Crystal  System  Theory  Remark  Result
aluminum nitride (AlN)  Ta incorporated on the Al sublattice (Ta_Al), charge -1, spin 3/2, about Cs symmetry, nucleus: Al with 4 N at 1.85 to 1.91 Å, 5.25 Å from the atom with the most spin  DD-PBE0 on HSE06 geometries  sensitive to the k-mesh; the sign means little, as η is near 1  quadrupole coupling constant CQ(²⁷Al) 2.76 MHz
α-alumina  Pd incorporated on the Al sublattice (Pd_Al), charge -1, spin 1, about C3 symmetry, nucleus: Al with 6 O at 1.79 to 2.01 Å, 3.22 Å from the atom with the most spin, mean of 3 alike  PBEsol on HSE06 geometries  -  quadrupole coupling constant CQ(²⁷Al) -4.84 MHz; net spin within the atom's Voronoi cell 0.001 electrons